First-principles data

compound, space group, theory, magnitude of d33 along [001] [pC/N]
silica (SiO2), Ama2, "r2SCAN, for one domain at 0 K", 0.2
zinc-blende GaAs, F-43m, "r2SCAN, for one domain at 0 K", 0.0
ordered NaSn0.5Ge0.5I1.5Br1.5, R3, "r2SCAN+rVV10, for one domain at 0 K", 83.9
MgK2Te2, Cmc21, "r2SCAN+rVV10, for one domain at 0 K", 16.9
κ-Ga2O3, Pna21, "PBEsol, for one domain at 0 K", 5.4
Ta2Mg5CaO2N6, Pm, "r2SCAN, for one domain at 0 K", 44.6
ScFeBi2O6, Pc, "r2SCAN+U, for one domain at 0 K", 96.7
AlGaO3, Pna21, "r2SCAN, for one domain at 0 K", 3.6
Al2GaLiO5, Ima2, "r2SCAN, for one domain at 0 K", 4.5
BaMgO2, P3121, "r2SCAN, for one domain at 0 K", 0.0
TbFeO3, R3c, "r2SCAN+U, for one domain at 0 K", 23.9
BaO3, Aea2, "r2SCAN, for one domain at 0 K", 12.5
Cs2MgTe2, Cmc21, "r2SCAN+rVV10, for one domain at 0 K", 12.6
lithium calcium phosphate (LiCaPO4), P31c, "PBEsol, for one domain at 0 K", 0.1
AlGaYN3, Cc, "r2SCAN, for one domain at 0 K", 11.4
ZnHfN2, Pmc21, "PBEsol, for one domain at 0 K", 29.4